## amorphous InGaZnO4 of low density (5.53 g/cm³), In atom (neighbours O at 2.07, 2.10, 2.11, 2.16, 2.20 and 2.48 Å; nearest metal Ga at 3.00 Å; 4.68 Å from the defect) at interstitial H (charge 0; as H on metal; nearest metals Zn at 1.8 Å, In at 2.4 Å, Zn at 2.5 Å, In at 2.9 Å and Ga at 3.2 Å)
HSE06 on r²SCAN geometries results
remark: a learned potential made the glass; this form is never the stable one in HSE06
s-projected atomic spin population (PAW sphere): 0.001 electrons
p spin population ρp inside the atom's PAW sphere: 0.004 electrons
nd↑ − nd↓ in the atom's PAW sphere: 0.002 electrons